Calculated properties

An O atom (bonded to 2 In and 2 Zn; 3.19 Å from the defect) at interstitial H (charge -1; as H on metal; nearest metals In at 1.9 Å, In at 2.0 Å, Zn at 2.8 Å, In at 2.9 Å and Zn at 3.1 Å) in amorphous In-Zn oxide (In:Zn = 1:2) was studied in HSE06 on r2SCAN geometries (remark: such values missed their lab check; a learned potential made the glass; usually not the lowest form at this charge), where its quadrupole coupling C_Q of ¹⁷O equals 5.15 MHz.

Within rev-vdW-DF2//r2SCAN+rVV10, the reaction Ga(OH)3* → Ga vacancy + Ga(OH)3(g) at a top Ga atom (originally bonded to 5 F) on five-coordinate site of GaF$_3$(01-12) (2.01 nm² cell) (remark: not checked against measurements) is found to have a desorption energy of the etch product of 4.69 eV.

Within B2GP-PLYP-D3(BJ)//ωB97X-D3(BJ), the gas-phase dissociation TeMe(NHtBu) → Te(NHtBu) + CH3 (remark: not checked against measurements) is found to have a bond dissociation energy at 0 K of 2.06 eV.

Within PBEsol on HSE06 geometries, oxygen-site fluorine paired with germanium-site silicon in hexagonal GeO$_2$ (charge 0, spin 1/2, about C1 symmetry, nucleus: O with 1 Si at 1.62 Å and 1 Ge at 1.75 Å, 3.49 Å from the atom with the most spin) (remark: this charge is never the stable one) is found to have an isotropic ¹⁷O hyperfine coupling a of -9.58 MHz, an axial ¹⁷O hyperfine coupling b (A∥ = a + 2b) of -0.43 MHz, a quadrupole coupling eQVzz/h of ¹⁷O of -6.53 MHz and a net spin on the atom (in its Voronoi cell) of 0.009 electrons.

Within r2SCAN+rVV10, a 5-atom Mg cluster on bare InP(110) (lowest form found, unreacted with the surface) (remark: this method missed its lab check; the intact adatom is only metastable; a larger cell may hold a lower, longer shape; rests on an intact structure that is metastable against reacting with the surface; the flat form isn't level) is found to have an energy to detach one atom as an isolated adatom of 0.57 eV.

Tungsten at a substitutional site in C (Fd-3m, cubic) (charge -1, spin 1/2, about D2d symmetry, nucleus: C with 4 C at 1.52 to 1.54 Å, 5.06 Å from the atom with the most spin, mean of 4 alike) was studied in HSE06, where its isotropic ¹³C hyperfine coupling a equals 3.37 MHz, its axial ¹³C hyperfine coupling b (A∥ = a + 2b) equals 0.15 MHz and its net spin on the atom (in its Voronoi cell) equals 0.002 electrons.

Within r²SCAN, an O atom (neighbours Ga at 1.83 Å (which has 3 O), Ga at 1.88 Å (4 O), Ga at 2.00 Å (5 O); 2.79 Å from the defect) at an O vacancy (charge +1; the missing O was bonded to 3 Ga; nearest metals Ga at 1.8 Å, Ga at 1.9 Å, Ga at 2.2 Å, Zn at 2.8 Å and Ga at 3.5 Å) in amorphous mixed oxide of indium, gallium and zinc in the atomic proportions 1:2:1 (remark: not checked against measurements; a learned potential made the glass; this form is never the stable one in HSE06) is found to have an isotropic ¹⁷O hyperfine coupling of -53.7 MHz, a principal ¹⁷O hyperfine value (smallest in size) of -41.5 MHz, a principal ¹⁷O hyperfine value (middle in size) of -42.0 MHz and a principal ¹⁷O hyperfine value (largest in size) of -77.5 MHz.

Within binary-encounter-Bethe (BEB) theory on G0W0 levels//ωB97X-D3(BJ), gaseous BMe(NMe2) (name: (dimethylamido)(methyl)boron) (remark: not checked against measurements) is found to have a total electron-impact ionization cross section at 50 eV of 13.2 Å², a total electron-impact ionization cross section at 70 eV of 13.8 Å², a total electron-impact ionization cross section at 100 eV of 13.4 Å², a total electron-impact ionization cross section at 200 eV of 10.5 Å², a total electron-impact ionization cross section at 500 eV of 6.08 Å² and a total electron-impact ionization cross section at 1000 eV of 3.67 Å².

Silicon-site gallium paired with carbon-site sulfur in 4H-SiC (4H polytype, charge 0, spin 1/2, on the hexagonal site of C and the hexagonal site of Si, about C1 symmetry, nucleus: Si with 4 C at 1.87 to 1.89 Å, 3.1 Å from the atom with the most spin) was studied in HSE06 (remark: may not be the lowest state of this charge; the cell is far too small for this state; sensitive to the k-mesh; rough, as it's sensitive to the k-mesh; the isotropic part lacks core polarization), where its isotropic ²⁹Si hyperfine coupling a equals -34.3 MHz and its axial ²⁹Si hyperfine coupling b (A∥ = a + 2b) equals -1.18 MHz.

Li on Al's site next to S on N's site in wurtzite AlN (P63mc) (charge +2, spin 3/2, about C3v symmetry, nucleus: Al with 4 N at 1.87 to 1.89 Å, 1.89 Å from the atom with the most spin, mean of 6 alike) was studied in r2SCAN on HSE06 geometries (remark: the ground state is unsure), where its net spin on the atom (in its Voronoi cell) equals -0.005 electrons.

Within r2SCAN with HSE06 band edges, indium-site rhodium in InAl$_3$P$_4$ (P-43m, cubic) (an ordered alloy) is found to have a highest stable charge of 2 e.

An O atom (bonded to H and P; donating an H bond to O; O-P 1.53 Å) of intact adsorbed BuPO3H2 on hydroxyl-covered anatase TiO$_2$(001) with a terminal OH density of 4.7 × 10¹⁴ cm⁻² (coverage 0.78 per nm²) was studied in HSE06 ΔSCF on r2SCAN+rVV10 geometries (remark: its lab check passed, but had no case like this; the real surface's full reconstruction is left out), where its core-level O 1s binding energy (from the vacuum level of the adsorbate-free surface, calibrated to one measured line) equals 537.94 eV and its core-level O 1s binding-energy shift (relative to the substrate's own line) equals 2.19 eV.